- Bi, (11-20)-oriented slab, about 9 Å thick, with In for the outermost Bi: HSEsol (remark: doubtful: this k-mesh is coarse for a metal) E_vac − EF 4.17 eV
- Ge1 O8 Si1 Sn2 [No. 44], antimony at the tin position (Sb_Sn) (site 1 of 2), 1 in 8: vdW-DF-cx (remark: doubtful: it includes the strain energy of another functional's geometry) substitution energy 1.85 eV
- Cu3 Ni3 S5 Se1 [No. 156]: PBEsol crystallographic density Dx 5.342 g/cm^3, mean nearest-neighbour (NN) spacing 2.200 Å, lattice constant a 3.616 Å, length of lattice vector c 16.63 Å, mean bond length at the S site for 4-fold coordination 2.206 Å, mean bond length at the Se site for 4-fold coordination 2.288 Å
- H4 Hf1 V1 [No. 166]: PBE lattice constant a 3.194 Å, length of lattice vector c 15.47 Å